First-principles data

In₄BiAs₂Sb [P-4m2]
functional: r2SCAN
volume: 32.6 Å³/atom

CoNiAgCu [Pmm2]
functional: LDA
magnetocrystalline anisotropy (positive for an easy axis): 0.069 meV/atom
magnetocrystalline anisotropy per volume (positive for an easy axis): 0.932 MJ/m³
orbital moment of the most magnetic element: 0.113 μB
Poisson's ratio (Hill average): 0.356
longitudinal speed of sound in a polycrystal: 5.246 km/s
transverse speed of sound in a polycrystal: 2.484 km/s